DFT results

r²SCAN predicts that OsTa₄ (I4/m) has a C33 of 372.3 GPa, a C44 of 101.2 GPa, a Poisson's ratio (Hill) of 0.329, a polycrystalline longitudinal sound velocity of 4.535 km/s, an isotropic aggregate VS of 2.289 km/s and a Debye temperature derived from elastic moduli of 296.7 K.
PBEsol+DMFT predicts that Sr2HfNiO6 (P4/mmm) (-2.25% biaxial strain in the (110) plane) has a highest long-lived on-site d-electron moment in the paramagnetic (PM) phase of 0.192 Bohr magnetons, a maximum instantaneous local moment of a d shell of 1.230 Bohr magnetons and a m*/m_band of 1.167.